Crystal & System & Functional & Remark & Coating-induced spin moment change of the ferromagnetic slab [μB per molecule] \\
\hline
Co(0001) (clean surface) & ordered monolayer of the carboxylic acid C5H10O2 (R-COOH → RCOO* + ½ H2, R = butyl), grafting density 3.81 molecules/nm², 1 per simulation cell & rev-vdW-DF2 & not checked against measurements; uncertain by about 0.2 μB & -0.1 \\